Calculated properties

1. (2×2) reconstruction of clean GaAs(111)A, neutral S atom on As's site, cell cross-section 1.66 nm² parallel to the surface: r2SCAN+rVV10 (remark: includes a rearrangement of the surface) Bader charge of the S atom (in the second atomic layer (a fourfold site)) -0.96 e